Computed values

EuBi3 in P4/mmm, under biaxial strain of -0.75% in the (001) plane by r²SCAN -> density of states within about 0.4 eV of the Fermi level 0.875 states/eV per atom, largest spin moment on one atom 6.884 μB
HfTi7Si8 in Pm, under biaxial strain of -4.5% in the (001) plane by r²SCAN -> density of states within about 0.4 eV of the Fermi level 0.379 states/eV per atom
Pt5Ni3Ge2Si6 in Pm, uniaxial strain ∥ [100]: +2.25% by AM05 -> density of states within about 0.4 eV of the Fermi level 0.311 states/eV per atom
Cu2PBr in P-6m2 by DFT-LDA -> density of states within about 0.4 eV of the Fermi level 0.364 states/eV per atom
TaW2MoS8 in P-6m2, under biaxial strain of -0.5% in the (0001) plane by r2SCAN+rVV10 -> density of states within about 0.4 eV of the Fermi level 0.167 states/eV per atom
W2TiVO8 in Immm, under biaxial strain of +2.4% in the (001) plane, other dimensions fixed by GGA-PBE (remark: not the ground state; doubtful) -> density of states within about 0.4 eV of the Fermi level 0.393 states/eV per atom, largest spin moment on one atom 1.454 μB, energy relative to the unstrained cell 22.38 meV/atom
Ti2GeSi3 in P2/c, +3% biaxial strain in the (001) plane by GGA-PBE -> density of states within about 0.4 eV of the Fermi level 0.372 states/eV per atom
PtNi6CuAl8 in Pmmm by GGA-PBEsol -> density of states within about 0.4 eV of the Fermi level 0.347 states/eV per atom
ReMo3S4Se4 in Pm by revTPSS -> density of states within about 0.4 eV of the Fermi level 0.270 states/eV per atom
TiRuO4 in P-42_1m, under biaxial strain of +1% in the (100) plane by DFT-LDA -> density of states within about 0.4 eV of the Fermi level 0.541 states/eV per atom, energy relative to the unstrained cell 1.246 meV/atom, mean in-plane stress, positive in tension 1.927 GPa
FeNbO2Se2 in P2/m, without spin polarization by GGA-PBEsol (remark: doubtful) -> density of states within about 0.4 eV of the Fermi level 0.699 states/eV per atom
Ti2Te3 in P-31c by r2SCAN+rVV10 -> density of states within about 0.4 eV of the Fermi level 0.733 states/eV per atom